Simulation summary

Crystal & Symmetry & Case & measured & Functional & Remark & Surface energy σ [J m-2] \\
\hline
SnGeSSe & R3m, #160 & (11-20) face, 4.0 Å film & - & PET-OMat-S (machine-learned potential) & - & 0.1 \\
orthorhombic nickel germanide & Pnma, #62 & (110) face, 8.7 Å film & - & PBE & doubtful: it includes the strain energy of another functional's geometry & 1.6 \\
NiCuSb2 & P-3m1, #164 & (10-10) face, 10.5 Å film & - & PBEsol & - & 0.9 \\
nickel & Fm-3m, #225 & (111) face, 6.1 Å film & Ni (Fm-3m): mean surface energy = 2.28 J/m² & EAM (force field) & - & 1.4 \\
Mg4SeTe3 & P3m1 & (11-20) surface, 6.8 Å film & - & r2SCAN+rVV10 & doubtful: it includes the strain energy of another functional's geometry & 0.5 \\
copper & Fm-3m, #225 & (110) face, 7.5 Å film & Cu (Fm-3m): mean surface energy = 1.72 J/m² (polycrystal) & EAM (force field) & - & 1.4 \\
InGaNAs & P3m1, #156 & (11-20) face, 5.4 Å film & - & PBEsol & - & 0.2 \\
Ga4PAs2Sb & Cm, #8 & (010) face, 6.2 Å film & - & PBE & - & 0.6 \\
CuMnSe2 & R-3m, #166 & (11-20) face, 3.7 Å film & - & PBE & - & 0.2 \\
zinc-blende indium(III) nitride & - & (110) face, 3.6 Å film & - & RPBE & doubtful: it includes the strain energy of another functional's geometry & 0.9 \\
TaW3 & R-3m, #166 & (0001) face, 3.7 Å film & - & PET-OMAD-S (machine-learned potential) & - & 3.5 \\
Cd2MgSe3 & I-4m2, #119 & (100) face, 8.6 Å film & - & PBEsol & - & 0.4 \\
Hf2TiN3 & Immm, #71 & (010) face, 4.5 Å film & - & r2SCAN+rVV10 & doubtful: it includes the strain energy of another functional's geometry & 2.0 \\
GeSiCSn & P3m1, #156 & (11-20) face, 7.4 Å film & - & PBEsol & - & 0.9 \\
ordered W0.5Mo0.5Si2 & P2_1/m, #11 & (010) face, 6.8 Å film & - & SevenNet-l3i5 (machine-learned potential) & - & 1.6 \\
copper(II) oxide & P4_2/mmc, #131 & (101) face, 10.3 Å film & - & MACE-MPA-0 (machine-learned potential) & - & 0.5 \\